Computed values

crystal  symmetry  system  theory  result  experiment
Ti$_7$HfBaO$_3$N$_7$  I4/mmm  -  DFT-r2SCAN  density 6.28 g/cm³; energy above competing phases 62 meV/atom; cohesive energy 6.71 eV/atom; states at Fermi level 0.28 per eV per atom  -
Sn$_6$Ni$_7$Zr$_6$  P3m1  -  DFT-r2SCAN  density 7.97 g/cm³; energy above competing phases 33 meV/atom; cohesive energy 5.22 eV/atom; states at Fermi level 0.18 per eV per atom  -
LiNiSi2O6  P21/c  -  r²SCAN+U  density 3.64 g/cm³; energy above competing phases 66 meV/atom  -
ScAsO3  P6322  -  r²SCAN+rVV10  density 3.86 g/cm³; energy above competing phases 60 meV/atom; cohesive energy 5.72 eV/atom  -
Rh$_4$Na$_2$SiAs$_3$  P$\bar{4}$m2  treated as non-magnetic  DFT-r2SCAN  density 6.90 g/cm³; cohesive energy 4.27 eV/atom; states at Fermi level 0.473 per eV per atom  -
Mg$_3$CaSe$_4$  P$\bar{3}$m1  -  DFT-r2SCAN  density 4.08 g/cm³; energy above competing phases 51 meV/atom; cohesive energy 3.81 eV/atom  -
SrLa8ThAl2N5  P4/mmm  -  DFT-r2SCAN  density 6.32 g/cm³; cohesive energy 5.15 eV/atom; states at Fermi level 0.521 per eV per atom  -
OsWC  P6$_3$mc  -  DFT-r2SCAN  density 18.18 g/cm³; cohesive energy 7.80 eV/atom; states at Fermi level 0.242 per eV per atom  -
half-Heusler TiPtSn  F-43m  -  r²SCAN+rVV10  density 10.23 g/cm³; energy above competing phases -244 meV/atom; cohesive energy 5.77 eV/atom  -
Ti$_{32}$CuN$_{16}$  P$\bar{4}$m2  treated as non-magnetic  DFT-r2SCAN  density 4.91 g/cm³; cohesive energy 6.06 eV/atom; states at Fermi level 0.429 per eV per atom  -
Pd$_6$LaNa$_2$KB$_2$  R$\bar{3}$m  -  DFT-r2SCAN  density 5.43 g/cm³; energy above competing phases 103 meV/atom; cohesive energy 4.01 eV/atom; states at Fermi level 0.28 per eV per atom  -
Nb$_2$KO$_4$  Pmmn  -  DFT-PBEsol  density 4.79 g/cm³; energy above competing phases -6 meV/atom; states at Fermi level 0.54 per eV per atom  -
Lu$_2$SiO$_8$S  I$\bar{4}$m2  -  DFT-r2SCAN  density 6.37 g/cm³; energy above competing phases -2 meV/atom; cohesive energy 6.21 eV/atom  -
Hg$_4$Ti$_2$Hf  I4mm  -  DFT-r2SCAN  density 13.00 g/cm³; energy above competing phases 35 meV/atom; cohesive energy 2.58 eV/atom; states at Fermi level 0.61 per eV per atom  -
PaHoO$_4$  I4$_1$/amd  -  DFT-r2SCAN  density 10.01 g/cm³; energy above competing phases -161 meV/atom  -
Ga$_{27}$Pt$_6$Y$_9$H  Imm2  treated as non-magnetic  DFT-r2SCAN  density 8.29 g/cm³; cohesive energy 4.22 eV/atom; states at Fermi level 0.202 per eV per atom  -
V$_5$Si$_{12}$  C2  -  DFT-r2SCAN  density 4.27 g/cm³; cohesive energy 4.83 eV/atom; states at Fermi level 0.396 per eV per atom  -
RbYTi2O6  P4/mmm  -  r²SCAN+rVV10  density 4.14 g/cm³; energy above competing phases 16 meV/atom; cohesive energy 6.56 eV/atom  -
Na2CuBeAl3Si2  Imm2  -  DFT-r2SCAN  density 2.62 g/cm³; energy above competing phases 78 meV/atom; cohesive energy 3.41 eV/atom; states at Fermi level 0.16 per eV per atom  -
ThIr2  Fd-3m  -  DFT-r2SCAN  density 18.11 g/cm³; energy above competing phases 7 meV/atom; cohesive energy 7.57 eV/atom; states at Fermi level 1.04 per eV per atom  -
Zr$_3$GeO$_7$  C2/c  -  DFT-r2SCAN  density 5.34 g/cm³; energy above competing phases 31 meV/atom; cohesive energy 7.00 eV/atom  -
CaSr$_2$BN$_3$  P4/mmm  -  DFT-r2SCAN  density 3.85 g/cm³; cohesive energy 4.89 eV/atom  -
Hg$_6$Zr$_6$C$_5$  P$\bar{3}$m1  -  DFT-r2SCAN  density 10.06 g/cm³; energy above competing phases 9 meV/atom; cohesive energy 5.05 eV/atom; states at Fermi level 0.28 per eV per atom  -
Ta$_2$TiN$_3$  P6$_3$/mmc  -  DFT-r2SCAN  density 12.12 g/cm³; energy above competing phases 54 meV/atom; cohesive energy 7.33 eV/atom; states at Fermi level 0.27 per eV per atom  -
BaZr4Tc3Bi  P4/nmm  -  DFT-PBEsol  density 8.16 g/cm³; energy above competing phases 9 meV/atom; states at Fermi level 0.76 per eV per atom  -
IrNi$_6$O$_8$  Fm$\bar{3}$m  -  DFT-r2SCAN  density 7.60 g/cm³; energy above competing phases 97 meV/atom; cohesive energy 4.88 eV/atom; states at Fermi level 0.46 per eV per atom  -
Hf2CBi2  R-3m  -  r²SCAN+rVV10  density 11.87 g/cm³; energy above competing phases -70 meV/atom; cohesive energy 5.90 eV/atom; states at Fermi level 0.32 per eV per atom  -
ScNiC2  P4/nmm  -  DFT-r2SCAN  density 5.22 g/cm³; energy above competing phases 18 meV/atom; cohesive energy 6.34 eV/atom; states at Fermi level 0.42 per eV per atom  -
Zr$_9$Pb$_4$N$_6$  P$\bar{3}$m1  -  DFT-r2SCAN  density 8.96 g/cm³; cohesive energy 6.08 eV/atom; states at Fermi level 0.474 per eV per atom  -
Zn2Ti3O8  P63mc  -  DFT-r2SCAN  density 4.72 g/cm³; energy above competing phases 42 meV/atom; cohesive energy 5.84 eV/atom  ZnTi1.5O4 (alloy, spinel, Fd-3m): density = 4.52 g/cm³ (X-ray density)
CsAsF6  R-3m  -  DFT-r2SCAN  density 3.81 g/cm³; energy above competing phases -287 meV/atom; cohesive energy 3.77 eV/atom  -
HgAg$_3$  P2/m  -  DFT-r2SCAN  density 11.87 g/cm³; energy above competing phases 18 meV/atom; cohesive energy 2.25 eV/atom; states at Fermi level 0.26 per eV per atom  HgAg3 (luanheite): density = 12.57 g/cm³ (from X-ray cell)